DFT results

## TiSe2 (Fd-3m)
r2SCAN+rVV10 results
density: 5.16 g/cm³
energy above competing phases: 20 meV/atom
cohesive energy: 4.72 eV/atom
states at Fermi level: 0.05 per eV per atom
measured: TiSe2 (P-3m1): cohesive energy 4.49 eV per atom (heats of formation); TiSe2 (hexagonal, P-3m1): density 5.26 g/cm³

## Fe8Co2Ga (C2/m)
DFT-r2SCAN results
volume: 11.8 Å³ per atom